Computed values

LDA gives Sb on the Te site (Sb$_{Te}$) in a sheet of ordered MoS$_{0.5}$SeTe$_{0.5}$ (12.5% Sb) a total spin moment per cell of 0.993 Bohr magnetons and a max. atomic spin moment m$_{s}$ of 0.234 Bohr magnetons. GGA-PBEsol gives a neutral vacant In site (Va$_{In}$) in Ba$_{2}$OsInO$_{6}$ (barium osmium indium oxide) (space group Fm$\bar{3}$m) (40-atom cell) (remark: not the ground state; doubtful) a total spin moment per cell of 3 Bohr magnetons and a max. atomic spin moment m$_{s}$ of 1.268 Bohr magnetons. GGA-PBEsol gives a neutral vacant S site (Va$_{S}$) in Ba$_{3}$OS$_{2}$ (space group P$\bar{3}$m1) (24-atom cell) (remark: doubtful: the moment doesn't fit the electron count, so bands are partly filled on this k-mesh) a total spin moment per cell of 1.111 Bohr magnetons and a max. atomic spin moment m$_{s}$ of 0.020 Bohr magnetons. PBEsol+SOC gives Ta on the La site (Ta$_{La}$) in rhombohedral lanthanum gallate (space group R$\bar{3}$c) (1 in 8) (remark: doubtful: the moment doesn't fit the electron count, so bands are partly filled on this k-mesh) a total spin moment per cell of 1.815 Bohr magnetons, a max. atomic spin moment m$_{s}$ of 1.132 Bohr magnetons and a maximum absolute site-resolved orbital moment m$_{orb}$ of 0.468 Bohr magnetons.